| crystal | symmetry | system | method | remark | result |
|---|---|---|---|---|---|
| rhombohedral Br2 I1 K1 | R3̄m, #166 | (101̄0) slab, 9.1 Å thick layer | HISS | - | electron affinity 3.85 eV |
| Ta3Mo | - | (001) film, about 11 Å thick ({332} on the underlying cubic axes) | PBEsol | - | density of states within about 0.2 eV of the Fermi level 0.907 states/eV per atom |
| monoclinic Co5 Ni2 | C2/m, #12 | (001) slab, 10.8 Å thick layer | r2SCAN+rVV10 | doubtful: it includes the strain energy of another functional's geometry | surface energy 3.00 J/m2 |
| orthorhombic Co1 Mo1 Ni2 Si5 | Imm2, #44 | - | PET-OMat-S (machine-learned potential) | - | volume 13.6 Å³/atom |
| Ag2Cu7 | I4/mmm | (001) surface, 15.2 Å film | r2SCAN | - | density of states within about 0.2 eV of the Fermi level 0.302 states/eV per atom |
| monoclinic Al3 As2 B3 P4 | Cm, #8 | In_{B} (next to 1 As and 3 P), site fraction 1/6 | PBEsol | - | substitution energy -0.43 eV |
| hexagonal Au2 Nb1 | P6/mmm, #191 | Zn_{Nb}, site fraction 1/9 | r2SCAN+SOC | doubtful | substitution energy 1.08 eV |
| triclinic C3 Ta2 V2 | P1̄, #2 | Zr_{Ta}, site fraction 1/10 | HSE06 | - | density of states within about 0.4 eV of the Fermi level 0.365 states/eV per atom |
| rhombohedral Cd3 Se1 Te4 Zn2 | R3m, #160 | - | PET-MAD-S 1.6 (machine-learned potential) | without LO-TO splitting | highest zone-center phonon 196 cm-1 |
| tetragonal Ge2 La1 Ni1 Zn1 | I4̄m2, #119 | Au_{Zn}, site fraction 1/5 | BEEF-vdW | - | density of states within about 0.4 eV of the Fermi level 0.397 states/eV per atom |
| monoclinic Ge3 Sb1 Te5 Tl1 | Cm, #8 | Sb_{Te}⁰ (site 1 of 5), 30 atoms/cell | HSE06 | - | calculated widest gap near the Fermi level 0.638 eV; calculated gap between filled and empty levels 0.000 eV |
| ilmenite-type ZnSnO₃ | R3̄, #148 | (0001) slab, 18.7 Å thick layer | r2SCAN | - | surface energy 0.56 J/m2 |
| orthorhombic Hf1 N2 Zr3 | Cmmm, #65 | Mo_{Hf}, site fraction 1/4 | r2SCAN | - | density of states within about 0.4 eV of the Fermi level 0.430 states/eV per atom |
| Au2 In1 Sn1 | - | (100) thin film, approximately 8 Å in thickness, {11-20}-oriented in the parent hexagonal frame, silver in place of the outermost indium | HSE06 | - | density of states within about 0.2 eV of the Fermi level 0.288 states/eV per atom |
| trigonal Mo1 S8 Ti1 W2 | P3m1, #156 | substitutional vanadium on the Mo site, site fraction 1/4 | LDA | doubtful: it includes the strain energy of another functional's geometry | substitution energy 0.08 eV |
| trigonal Ir1 La1 Sr1 | P3m1, #156 | Y_{La}, site fraction 1/9 | vdW-DF-cx | - | density of states within about 0.4 eV of the Fermi level 0.490 states/eV per atom |
| monoclinic Co3 Fe1 Ni6 Pt2 V4 | C2, #5 | - | PBEsol | - | density of states within about 0.4 eV of the Fermi level 1.106 states/eV per atom; spin polarisation near the Fermi level -28.93 %; largest spin moment on one atom 2.764 μB; energy of mixing from V2Fe2PtNi3 and V2Co2PtNi3 in the I4mm structure -6.387 meV/atom |
| tetragonal Bi1 La2 Sb1 Sc2 | I4mm, #107 | (100) slab, 9.0 Å thick layer | vdW-DF3-opt2 | - | density of states within about 0.2 eV of the Fermi level 1.634 states/eV per atom |
| monoclinic In3 N1 P1 Sb1 | Cm, #8 | V_{Sb}⁰ (site 2 of 2), 36 atoms/cell | OFR2 | - | density of states within about 0.4 eV of the Fermi level 0.167 states/eV per atom |
| rhombohedral Bi1 Br6 Cs1 Li2 | R3̄, #148 | Ti_{Bi}, site fraction 1/4 | PET-OMat-S (machine-learned potential) | - | substitution energy -1.68 eV |
| tetragonal Ac1 N4 P1 Zn2 | I4̄2m, #121 | V_{Zn}⁰, 32 atoms/cell | HSE06 | doubtful: a hybrid seldom loses a moment, so this one has probably kept a false state from its start | calculated widest gap near the Fermi level 2.971 eV; calculated gap between filled and empty levels 0.000 eV; net spin moment of the cell 0.000 μB; largest spin moment on one atom 0.001 μB |
| monoclinic Hf1 S2 Se2 V1 | Pm, #6 | - | rVV10 | - | volume 21.8 Å³/atom |
| monoclinic Cd3 Hg4 Te8 Zn1 | Cm, #8 | - | PET-OMAD-S (machine-learned potential) | - | volume 33.6 Å³/atom |
| roterbärite (CuPdBiSe₃) | - | (010) slab, 7.9 Å thick layer | HSE06 | - | ionization potential 5.67 eV |